DFT results

crystal & space group & system & theory & remark & result \\
\hline
trigonal Sr$_2$MgH$_6$ & P-3m1, no. 164 & copper dopant on a magnesium site & r²SCAN with HSE06 band edges & further charges may be stable & unpaired electrons (charge +3) 0.00; unpaired electrons (charge +2) 1; unpaired electrons (charge +1) 0.00; unpaired electrons (charge -1) 0.00 \\
trigonal ScTiSbO$_6$ & P-31c, no. 163 & antimony vacancy defect & r²SCAN with HSE06 band edges & - & unpaired electrons (charge +3) 2; unpaired electrons (charge +1) 0.00; unpaired electrons (charge 0) 1; unpaired electrons (charge -1) 0.00; unpaired electrons (charge -2) 1; unpaired electrons (charge -3) 0.00 \\
cubic SrSnF$_6$ & Fm-3m, no. 225 & fluorine vacancy defect & r²SCAN with HSE06 band edges & - & unpaired electrons (charge +1) 0.00; unpaired electrons (charge 0) 1; unpaired electrons (charge -1) 0.00 \\
Na3AgO2 & Ibam & Ag vacancy & r²SCAN with HSE06 band edges & further charges may be stable & unpaired electrons (charge 0) 1; unpaired electrons (charge -1) 0.00 \\
orthorhombic NaTa$_3$O$_8$ & Ibam, no. 72 & nitrogen dopant on an oxygen site, 16k position, fractional coordinates 0.19, 0.36, 0.3 & r²SCAN with HSE06 band edges & further charges may be stable & unpaired electrons (charge +3) 0.00; unpaired electrons (charge +2) 1; unpaired electrons (charge -1) 0.00 \\
cubic LiSr$_2$(CN$_2$)Br$_3$ & Fd-3m, no. 227 & magnesium dopant on a lithium site & r²SCAN with HSE06 band edges & further charges may be stable & unpaired electrons (charge +1) 0.00; unpaired electrons (charge 0) 1 \\
Cu3VTe3S & R3m & interstitial H & r²SCAN with HSE06 band edges & - & unpaired electrons (charge +1) 0.00; unpaired electrons (charge 0) 1; unpaired electrons (charge -1) 0.00 \\
Li4Ca(BO3)2 & Pnnm & Ca on Li's site, site 4g at 0.17 0.45 0 & r²SCAN with HSE06 band edges & - & unpaired electrons (charge +1) 0.00; unpaired electrons (charge 0) 1; unpaired electrons (charge -1) 0.00 \\
rhombohedral ordered Sr$_{0.5}$Ca$_{0.5}$F$_2$ & R-3m, no. 166 & calcium interstitial & r²SCAN with HSE06 band edges & further charges may be stable & unpaired electrons (charge +2) 0.00; unpaired electrons (charge +1) 1; unpaired electrons (charge 0) 2 \\
K4ZnAs2 & R-3m & interstitial As & r²SCAN+rVV10 with HSE06 band edges & further charges may be stable & unpaired electrons (charge 0) 1 \\
monoclinic SrCa$_5$S$_6$ & C2/m, no. 12 & strontium vacancy defect & r²SCAN with HSE06 band edges & - & unpaired electrons (charge +2) 0.00; unpaired electrons (charge -1) 1; unpaired electrons (charge -2) 0.00 \\
orthorhombic ordered Mg$_{0.5}$Cd$_{0.5}$Te & Pmn2$_1$, no. 31 & tellurium-on-cadmium antisite & r²SCAN+rVV10 with HSE06 band edges & - & unpaired electrons (charge +2) 0.00; unpaired electrons (charge +1) 1; unpaired electrons (charge 0) 0.00; unpaired electrons (charge -2) 0.00 \\
ilmenite-type CuVO$_3$ & R-3, no. 148 & nitrogen dopant on an oxygen site & r²SCAN with HSE06 band edges & - & unpaired electrons (charge 0) 1; unpaired electrons (charge -1) 0.00 \\
orthorhombic Cs$_2$O$_2$ & Immm, no. 71 & hydrogen at an interstitial site & r²SCAN+rVV10 with HSE06 band edges & further charges may be stable & unpaired electrons (charge 0) 1; unpaired electrons (charge -1) 0.00 \\
cubic ordered GaAs$_{0.75}$P$_{0.25}$ & P-43m, no. 215 & vanadium dopant on a gallium site & r²SCAN with HSE06 band edges & - & unpaired electrons (charge 0) 2; unpaired electrons (charge -1) 3 \\
pyrochlore-type Sc$_2$Si$_2$O$_7$ & - & chlorine dopant on an oxygen site, 48f site, fractional coordinates 0.43, 0.12, 0.12 & r²SCAN with HSE06 band edges & further charges may be stable & unpaired electrons (charge +1) 0.00; unpaired electrons (charge 0) 1 \\
monoclinic Ir$_3$Si$_5$ & P2$_1$/c, no. 14 & nitrogen dopant on a silicon site, Wyck. 4e, frac. coords [0.45, 0.22, 0.31] & r²SCAN with HSE06 band edges & - & unpaired electrons (charge -1) 0.00; unpaired electrons (charge -2) 1; unpaired electrons (charge -3) 0.00 \\
chalcopyrite AgAlS$_2$ & - & chromium dopant on an aluminum site & r²SCAN with HSE06 band edges & - & unpaired electrons (charge +1) 2; unpaired electrons (charge 0) 3; unpaired electrons (charge -1) 4 \\
monoclinic Mg$_2$HgSe$_3$ & Cc, no. 9 & magnesium interstitial & r²SCAN+rVV10 with HSE06 band edges & further charges may be stable & unpaired electrons (charge +2) 0.00; unpaired electrons (charge +1) 1 \\
Pb2ZrTiO6 & R3m & interstitial W & r²SCAN with HSE06 band edges & further charges may be stable & unpaired electrons (charge +6) 0.00; unpaired electrons (charge +3) 1; unpaired electrons (charge +2) 4; unpaired electrons (charge 0) 2; unpaired electrons (charge -1) 1; unpaired electrons (charge -2) 0.00 \\
FeSi4P4 & P1 & Ge on P's site, site 1a at 0.63 0.4 0.12 & r²SCAN with HSE06 band edges & - & unpaired electrons (charge 0) 1; unpaired electrons (charge -1) 0.00 \\
monoclinic AuAsOS & P2$_1$, no. 4 & oxygen vacancy defect, at (0.08, -0.08, 0.47), Wyckoff 2a & r²SCAN with HSE06 band edges & further charges may be stable & unpaired electrons (charge +2) 0.00; unpaired electrons (charge +1) 1; unpaired electrons (charge 0) 0.00 \\
orthorhombic MoO$_3$ & - & chromium dopant on a molybdenum site & r²SCAN+rVV10 with HSE06 band edges & - & unpaired electrons (charge +2) 0.00; unpaired electrons (charge 0) 0.00; unpaired electrons (charge -1) 1 \\
triclinic C$_{13}$H$_{20}$N$_2$O & P-1, no. 2 & oxygen vacancy defect & r²SCAN+rVV10 with HSE06 band edges & further charges may be stable & unpaired electrons (charge +1) 1; unpaired electrons (charge 0) 0.00; unpaired electrons (charge -1) 1 \\